DFT results

At the HSE06 with spin–orbit coupling level, electrons in Ba2MgB2S6 (C2/m, monoclinic) shows a Seebeck coefficient S at T = 600 K and doping concentration 1e+18 cm⁻³ of -610 uV/K, a Seebeck coefficient S at T = 600 K and doping concentration 1e+19 cm⁻³ of -412 uV/K, a Seebeck coefficient S at T = 600 K and doping concentration 1e+20 cm⁻³ of -218 uV/K and a Seebeck coefficient S at T = 600 K and doping concentration 1e+21 cm⁻³ of -59 uV/K.

At the r2SCAN meta-GGA level, double perovskite Sr2DyNbO6 (temperature: 300 K) shows an upper cut-off frequency enclosing 50% of the integrated spectral thermal conductivity κ(ω) of 61 cm^-1 and an upper cut-off frequency enclosing 90% of the integrated spectral thermal conductivity κ(ω) of 177 cm^-1.

According to r2SCAN meta-GGA, Sr2HoNbO6 (P21/c) (at 600 K) has a lattice thermal conductivity along the a axis within a single 100 nm grain of 1.5 W/(m K), a phonon thermal conductivity in the b direction inside one 100 nm grain of 1.5 W/(m K) and a c-axis lattice thermal conductivity of a single 100 nm grain of 1.5 W/(m K).

At the r²SCAN+rVV10 level, Hg3(BO3)2 (R-3c) (at 300 K) shows a median mean free path (MFP) of heat-conducting phonons of 19 nm, a median group velocity of heat-carrying phonons of 1.4 km s⁻¹ and a τ_median of heat-conducting phonons of 12 ps.

According to r²SCAN+rVV10, stannous oxide (Cmce, orthorhombic) (remark: has imaginary modes; without LO-TO splitting) has a highest-frequency Γ mode without LO–TO splitting of 572 cm^-1.

At the r2SCAN meta-GGA level, Ca4Ta2O9 (P-3c1, trigonal) (temperature: 300 K) shows a 50% thermal conductivity accumulation frequency at 100 nm grain size of 68 cm^-1 and a 90% thermal conductivity accumulation frequency at 100 nm grain size of 213 cm^-1.

According to r²SCAN with spin–orbit coupling, CuNbO3 (C2/m, monoclinic) (remark: The undoped crystal's own electrons and holes change the coefficient by 10 μV/K or more up to 10¹⁹ per cm³ at 900 K, and the second set's often at heavier doping and lower temperature too. Those values, of which some even have their sign reversed, hang on the gap, and on giving electrons and holes the same relaxation time. r2SCAN usually makes a gap too narrow. HSE06 gives these bands a gap of 2.19 eV; The holes are so heavy that they may hop rather than move in bands, which the calculation assumes) has a conductivity-to-relaxation-time ratio (undoped, most conductive direction, 600 K) of 0.00027 ×10¹⁸ per Ω m s, a conductivity-to-relaxation-time ratio (undoped, most conductive direction, 900 K) of 0.015 ×10¹⁸ per Ω m s, an undoped conductivity-to-relaxation-time ratio in the second most conductive principal direction at 600 K of 5.2e-05 ×10¹⁸ per Ω m s, an undoped conductivity-to-relaxation-time ratio in the second most conductive principal direction at 900 K of 0.0031 ×10¹⁸ per Ω m s, a σ_3/τ (undoped, 600 K) of 4.4e-05 ×10¹⁸ per Ω m s and a σ_3/τ (undoped, 900 K) of 0.0027 ×10¹⁸ per Ω m s.

According to r2SCAN meta-GGA, TaW (Fd-3m, cubic) has an average linear thermal expansion coefficient at 300 K of 5.5 ×10⁻⁶ K⁻¹, a linear thermal expansivity α averaged over the range 300–1000 K of 5.8 ×10⁻⁶ K⁻¹, a coefficient of thermal expansion at 300 K in the full quasiharmonic approximation of 5.6 ×10⁻⁶ K⁻¹, an electronic component α_e of the coefficient of thermal expansion of 0.1 ×10⁻⁶ K⁻¹, a mode-averaged Grüneisen parameter ⟨γ⟩ at T = 300 K of 1.75 and a thermal pressure slope α_V·K_T at 300 K of 4.2 MPa/K.

According to r²SCAN+rVV10, C4H4O4N2 (P21/c) has a phonon cutoff frequency of 3229 cm^-1, an arithmetic mean of the phonon frequencies of 969 cm^-1, a Debye temperature θ_D from the average phonon frequency of 1859 K, a largest gap in the vibrational density of states (VDOS) of 1492 cm^-1, a zero-point energy (ZPE) of 180.2 meV atom⁻¹ and a c_V(298 K) of 1.06 kJ/(kg K).

According to r²SCAN and r²SCAN+rVV10, Cu2MgSiTe4 (I-42m, tetragonal) has a n (E ⊥ c) of 2.980 and an index of refraction for c-polarized light of 3.156.

At the r2SCAN meta-GGA level, TiAuGa (F-43m, cubic) shows a strongest infrared line wavenumber of 229 cm^-1, an intensity of the strongest IR band of 541 km/mol, a summed IR intensity ΣI_IR of 598 km/mol and a wavenumber of the highest-lying longitudinal polar phonon of 245 cm^-1.

According to r2SCAN meta-GGA, α-magnesium pyrovanadate (temperature: 600 K) has an upper cut-off frequency enclosing 50% of the integrated spectral thermal conductivity κ(ω) of 74 cm^-1 and an upper cut-off frequency enclosing 90% of the integrated spectral thermal conductivity κ(ω) of 171 cm^-1.

At the r2SCAN meta-GGA level, SrMg2WN4 (Pmn21, orthorhombic) (remark: signs depend on the cell's orientation) shows a piezoelectric matrix element d15 (strain-charge form) of 1.7 pC/N, a piezoelectric matrix element d24 (strain-charge form) of 16.4 pC/N, a piezoelectric matrix element d31 (strain-charge form) of 5.6 pC/N, a piezoelectric matrix element d32 (strain-charge form) of 0.1 pC/N and a piezoelectric matrix element d33 (strain-charge form) of -7.4 pC/N.

According to r2SCAN meta-GGA, Na5WO4N (Cmc21, orthorhombic) (remark: signs depend on the cell's orientation) has a piezoelectric stress coefficient e15 of 0.11 C/m2, a piezoelectric stress coefficient e24 of -0.11 C/m2, a piezoelectric stress coefficient e31 of 0.23 C/m2, a piezoelectric stress coefficient e32 of 0.04 C/m2 and a piezoelectric stress coefficient e33 of -0.26 C/m2.

At the HSE06 with spin–orbit coupling level, holes in Co3InSnS2 (R-3m) shows a Seebeck coefficient S at T = 600 K and doping concentration 1e+18 cm⁻³ of 505 uV/K, a Seebeck coefficient S at T = 600 K and doping concentration 1e+19 cm⁻³ of 386 uV/K, a Seebeck coefficient S at T = 600 K and doping concentration 1e+20 cm⁻³ of 216 uV/K and a Seebeck coefficient S at T = 600 K and doping concentration 1e+21 cm⁻³ of 84 uV/K.

At the r²SCAN+rVV10 level, ZrSiTe4 (Cmc21) shows a u_rms(Zr) along a at 298 K of 0.081 Å, a root mean square displacement (RMSD) of Zr along the crystallographic b axis at 298 K of 0.098 Å, a Zr c-axis RMS displacement at 298 K of 0.085 Å, a u_rms(Si) along a at 298 K of 0.096 Å, a root mean square displacement (RMSD) of Si along the crystallographic b axis at 298 K of 0.111 Å and a Si c-axis RMS displacement at 298 K of 0.094 Å.